Simulation summary

r²SCAN-D4//ωB97X-D3(BJ) run on gas-phase CHFClI fragmenting into CHFCl and atomic iodine (remark: not checked against measurements) finished: bond cleavage energy at 0 K = 1.93 eV
PBE0-D3(BJ)//ωB97X-D3(BJ) run on gas-phase IrF2(OH) fragmenting into IrF(OH) and atomic fluorine (remark: not checked against measurements) finished: bond cleavage energy at 0 K = 3.44 eV
r²SCAN-D4//ωB97X-D3(BJ) run on the gas-phase dissociation WFCl5 → WFCl4 + Cl (remark: not checked against measurements) finished: bond cleavage energy at 0 K = 2.57 eV
ωB97M-V//ωB97X-D3(BJ) run on the gas-phase dissociation Ta(OMe) → Ta + OCH3 (remark: not checked against measurements; includes a large, rough spin-orbit shift; an atom's spin-orbit lowering may be too small) finished: bond cleavage energy at 0 K = 4.22 eV
ωB97M-V//ωB97X-D3(BJ) run on dissociation of gaseous Rh(SiH3)(CO)3 into Rh(SiH3)(CO)2 and CO (remark: not checked against measurements) finished: bond cleavage energy at 0 K = 1.25 eV
B2GP-PLYP-D3(BJ)//ωB97X-D3(BJ) run on gas-phase dissociation Si(CH2SiMe3)F3 → SiF3 + CH2SiMe3 (remark: not checked against measurements) finished: bond cleavage energy at 0 K = 4.36 eV
r²SCAN-D4//ωB97X-D3(BJ) run on the gas-phase dissociation MeOH → OCH3 + H, parent molecule: methanol (remark: not checked against measurements) finished: bond cleavage energy at 0 K = 4.15 eV
r²SCAN-D4//ωB97X-D3(BJ) run on separation of gas-phase Ga(AsH3) into neutral Ga and AsH3 fragments (remark: not checked against measurements) finished: bond cleavage energy at 0 K = 0.27 eV